DFT results

compound	space group	case	functional	remark	defect formation energy [eV]
tetragonal CaGeN	P4/nmm, no. 129	neutral Ge vacancy (V_Ge), 24-atom simulation cell, with respect to the elemental phases	PET-OMAD-S (machine-learned potential)	-	2.02
Hf3Ti2C2N3	R-3m	neutral Ti-on-Hf antisite (next to 6 C), 40-atom cell, from the pure elements	r2SCAN meta-GGA	-	0.18
monoclinic AlIn₅As₃Sb₃	Pm, no. 6	neutral In antisite on the As site (In_As) (site 1 of 3), 24-atom simulation cell, with respect to the elemental phases	HSE06 hybrid DFT	doubtful: it includes the strain energy of another functional's geometry	2.04
triclinic Sc₆Si₂Te₃Se	P1̄, no. 2	neutral Te vacancy (V_Te) (site 2 of 2), 36-atom simulation cell, with respect to the elemental phases	rev-vdW-DF2	doubtful: it includes the strain energy of another functional's geometry	3.63